Calculated properties

According to scalar-relativistic PBE0, an isolated system of one neutral zinc atom and one neutral arsenic atom (lowest-energy state found, with respect to the isolated atoms) (remark: not checked against measurements) has an interatomic potential at 0.25 Å of 10089.4 eV, an interatomic potential at 0.3 Å of 6659.8 eV, an interatomic potential at 0.35 Å of 4398.5 eV, an interatomic potential at 0.4 Å of 3003.4 eV, an interatomic potential at 0.45 Å of 2137.9 eV and an interatomic potential at 0.5 Å of 1564.9 eV.

At the scalar-relativistic PBE0 level, an isolated system of one neutral manganese atom and one neutral tellurium atom (lowest-energy state found, with respect to the isolated atoms) (remark: not checked against measurements) shows an interatomic potential at 1.3 Å of 46.64 eV, an interatomic potential at 1.4 Å of 30.48 eV, an interatomic potential at 1.5 Å of 19.59 eV, an interatomic potential at 1.6 Å of 11.99 eV, an interatomic potential at 1.8 Å of 3.337 eV and an interatomic potential at 2 Å of -0.485 eV.

According to scalar-relativistic Hartree-Fock, an isolated system of one neutral krypton atom and one neutral rubidium atom (lowest-energy state found, with respect to the isolated atoms) (remark: not checked against measurements) has an interatomic potential at 1.3 Å of 72.55 eV, an interatomic potential at 1.4 Å of 53.66 eV, an interatomic potential at 1.5 Å of 40.39 eV, an interatomic potential at 1.6 Å of 30.06 eV, an interatomic potential at 1.8 Å of 16.68 eV and an interatomic potential at 2 Å of 9.186 eV.

At the scalar-relativistic CCSD(T) level, an isolated system of one neutral gallium atom and one neutral tellurium atom (lowest-energy state found, with respect to the isolated atoms) (remark: not checked against measurements) shows an interatomic potential at 1.4 Å of 28.81 eV, an interatomic potential at 1.5 Å of 18.08 eV, an interatomic potential at 1.6 Å of 10.82 eV, an interatomic potential at 1.8 Å of 2.586 eV, an interatomic potential at 2 Å of -1.026 eV and an interatomic potential at 2.2 Å of -2.386 eV.

At the scalar-relativistic ωB97M-V level, an isolated system of one neutral vanadium atom and one neutral silver atom (lowest-energy state found, with respect to the isolated atoms) (remark: not checked against measurements) shows an interatomic potential at 0.25 Å of 11028.4 eV, an interatomic potential at 0.3 Å of 7167.0 eV, an interatomic potential at 0.35 Å of 4815.6 eV, an interatomic potential at 0.4 Å of 3365.7 eV, an interatomic potential at 0.45 Å of 2421.8 eV and an interatomic potential at 0.5 Å of 1790.5 eV.

According to scalar-relativistic ωB97M-V, an isolated system of one neutral aluminum atom and one neutral tellurium atom (lowest-energy state found, with respect to the isolated atoms) (remark: not checked against measurements) has an interatomic potential at 1.1 Å of 76.05 eV, an interatomic potential at 1.2 Å of 51.49 eV, an interatomic potential at 1.3 Å of 35.04 eV, an interatomic potential at 1.4 Å of 23.51 eV, an interatomic potential at 1.5 Å of 15.23 eV and an interatomic potential at 1.6 Å of 9.230 eV.

At the scalar-relativistic r2SCAN level, an isolated system of one neutral helium atom and one neutral neon atom (lowest-energy state found, with respect to the isolated atoms) (remark: this method missed its lab check on noble gases' repulsion below 80 eV) shows an interatomic potential at 0.25 Å of 328.9 eV, an interatomic potential at 0.3 Å of 218.0 eV, an interatomic potential at 0.35 Å of 150.9 eV, an interatomic potential at 0.4 Å of 109.0 eV, an interatomic potential at 0.45 Å of 82.14 eV and an interatomic potential at 0.5 Å of 64.49 eV.

At the scalar-relativistic PBE0 level, an isolated pair of neutral As and Mo atoms (lowest electronic state found, relative to the separate atoms) (remark: not checked against measurements) shows an interatomic potential at 0.3 Å of 8739.8 eV, an interatomic potential at 0.35 Å of 5862.6 eV, an interatomic potential at 0.4 Å of 4062.6 eV, an interatomic potential at 0.45 Å of 2933.7 eV, an interatomic potential at 0.5 Å of 2149.7 eV and an interatomic potential at 0.6 Å of 1132.4 eV.

At the scalar-relativistic ωB97M-V level, an isolated pair of neutral Zn and Lu atoms (lowest electronic state found, relative to the separate atoms) (remark: not checked against measurements) shows an interatomic potential at 0.35 Å of 7567.7 eV, an interatomic potential at 0.4 Å of 5083.7 eV, an interatomic potential at 0.45 Å of 3540.7 eV, an interatomic potential at 0.5 Å of 2535.5 eV, an interatomic potential at 0.6 Å of 1360.4 eV and an interatomic potential at 0.7 Å of 741.2 eV.

According to scalar-relativistic PBE0, an isolated system of one neutral strontium atom and one neutral niobium atom (lowest-energy state found, with respect to the isolated atoms) (remark: not checked against measurements) has an interatomic potential at 0.3 Å of 9640.3 eV, an interatomic potential at 0.35 Å of 6448.3 eV, an interatomic potential at 0.4 Å of 4544.9 eV, an interatomic potential at 0.45 Å of 3289.9 eV, an interatomic potential at 0.5 Å of 2347.9 eV and an interatomic potential at 0.6 Å of 1285.1 eV.

According to scalar-relativistic PBE0, an isolated system of one neutral argon atom and one neutral iodine atom (lowest-energy state found, with respect to the isolated atoms) (remark: not checked against measurements) has an interatomic potential at 0.6 Å of 998.4 eV, an interatomic potential at 0.7 Å of 601.4 eV, an interatomic potential at 0.8 Å of 385.4 eV, an interatomic potential at 0.9 Å of 259.0 eV, an interatomic potential at 1 Å of 178.6 eV and an interatomic potential at 1.1 Å of 124.4 eV.

At the scalar-relativistic ωB97M-V level, an isolated system of one neutral selenium atom and one neutral tin atom (lowest-energy state found, with respect to the isolated atoms) (remark: not checked against measurements) shows an interatomic potential at 0.3 Å of 10175.1 eV, an interatomic potential at 0.35 Å of 6888.3 eV, an interatomic potential at 0.4 Å of 4876.0 eV, an interatomic potential at 0.45 Å of 3433.6 eV, an interatomic potential at 0.5 Å of 2470.3 eV and an interatomic potential at 0.6 Å of 1389.5 eV.

According to scalar-relativistic LDA, an isolated pair of neutral Si and Mo atoms (lowest electronic state found, relative to the separate atoms) (remark: not checked against measurements) has an interatomic potential at 0.5 Å of 1121.7 eV, an interatomic potential at 0.6 Å of 632.5 eV, an interatomic potential at 0.7 Å of 387.2 eV, an interatomic potential at 0.8 Å of 247.5 eV, an interatomic potential at 0.9 Å of 159.2 eV and an interatomic potential at 1 Å of 101.1 eV.

At the scalar-relativistic r2SCAN level, an isolated system of one neutral phosphorus atom and one neutral copper atom (lowest-energy state found, with respect to the isolated atoms) (remark: not checked against measurements) shows an interatomic potential at 0.2 Å of 8291.4 eV, an interatomic potential at 0.25 Å of 5197.4 eV, an interatomic potential at 0.3 Å of 3395.9 eV, an interatomic potential at 0.35 Å of 2288.3 eV, an interatomic potential at 0.4 Å of 1585.1 eV and an interatomic potential at 0.45 Å of 1134.4 eV.

At the scalar-relativistic CCSD(T) level, an isolated system of one neutral gallium atom and one neutral gold atom (lowest-energy state found, with respect to the isolated atoms) (remark: not checked against measurements) shows an interatomic potential at 0.9 Å of 312.8 eV, an interatomic potential at 1 Å of 197.1 eV, an interatomic potential at 1.1 Å of 124.8 eV, an interatomic potential at 1.2 Å of 78.17 eV, an interatomic potential at 1.3 Å of 48.35 eV and an interatomic potential at 1.4 Å of 29.44 eV.

At the scalar-relativistic LDA level, an isolated pair of neutral Kr and Bi atoms (lowest electronic state found, relative to the separate atoms) (remark: not checked against measurements) shows an interatomic potential at 0.8 Å of 694.7 eV, an interatomic potential at 0.9 Å of 432.2 eV and an interatomic potential at 1 Å of 276.2 eV.

According to scalar-relativistic r2SCAN, an isolated pair of neutral V and Cd atoms (lowest electronic state found, relative to the separate atoms) (remark: not checked against measurements) has an interatomic potential at 0.25 Å of 11251.8 eV, an interatomic potential at 0.3 Å of 7287.1 eV, an interatomic potential at 0.35 Å of 4901.7 eV, an interatomic potential at 0.4 Å of 3426.5 eV, an interatomic potential at 0.45 Å of 2469.8 eV and an interatomic potential at 0.5 Å of 1830.7 eV.

According to scalar-relativistic ωB97M-V, an isolated system of one neutral hydrogen atom and one neutral vanadium atom (lowest-energy state found, with respect to the isolated atoms) (remark: not checked against measurements) has an interatomic potential at 0.6 Å of 37.07 eV, an interatomic potential at 0.7 Å of 21.74 eV, an interatomic potential at 0.8 Å of 13.06 eV, an interatomic potential at 0.9 Å of 7.510 eV, an interatomic potential at 1 Å of 3.852 eV and an interatomic potential at 1.1 Å of 1.393 eV.

At the scalar-relativistic r2SCAN level, an isolated system of one neutral carbon atom and one neutral chromium atom (lowest-energy state found, with respect to the isolated atoms) (remark: not checked against measurements) shows an interatomic potential at 1.4 Å of -2.028 eV.

According to scalar-relativistic r2SCAN, the Ge + Ge system (two neutral atoms in free space) (lowest-energy state found, with respect to the isolated atoms) (remark: not checked against measurements) has an interatomic potential at 0.6 Å of 898.5 eV, an interatomic potential at 0.7 Å of 527.8 eV, an interatomic potential at 0.8 Å of 297.2 eV, an interatomic potential at 0.9 Å of 170.9 eV, an interatomic potential at 1 Å of 102.0 eV and an interatomic potential at 1.1 Å of 62.60 eV.

At the scalar-relativistic LDA level, an isolated system of one neutral hydrogen atom and one neutral sulfur atom (lowest-energy state found, with respect to the isolated atoms) (remark: not checked against measurements) shows an interatomic potential at 0.25 Å of 268.9 eV, an interatomic potential at 0.3 Å of 190.6 eV, an interatomic potential at 0.35 Å of 140.4 eV, an interatomic potential at 0.4 Å of 105.4 eV, an interatomic potential at 0.45 Å of 79.48 eV and an interatomic potential at 0.5 Å of 59.80 eV.

At the scalar-relativistic LDA level, an isolated system of one neutral calcium atom and one neutral tantalum atom (lowest-energy state found, with respect to the isolated atoms) (remark: not checked against measurements; lacks spin-orbit coupling, which matters here) shows an interatomic potential at 1 Å of 136.9 eV, an interatomic potential at 1.1 Å of 87.30 eV, an interatomic potential at 1.2 Å of 56.19 eV, an interatomic potential at 1.3 Å of 36.17 eV, an interatomic potential at 1.4 Å of 22.83 eV and an interatomic potential at 1.5 Å of 14.10 eV.

According to scalar-relativistic PBE0, the Se + Se system (two neutral atoms in free space) (lowest-energy state found, with respect to the isolated atoms) (remark: not checked against measurements) has an interatomic potential at 0.25 Å of 11673.6 eV, an interatomic potential at 0.3 Å of 7521.7 eV, an interatomic potential at 0.35 Å of 5023.3 eV, an interatomic potential at 0.4 Å of 3514.0 eV, an interatomic potential at 0.45 Å of 2506.4 eV and an interatomic potential at 0.5 Å of 1829.6 eV.

At the scalar-relativistic MP2 level, an isolated system of one neutral osmium atom and one neutral bismuth atom (lowest-energy state found, with respect to the isolated atoms) (remark: not checked against measurements; lacks spin-orbit coupling, which matters here) shows an interatomic potential at 2.2 Å of -1.674 eV and an interatomic potential at 2.4 Å of -1.569 eV.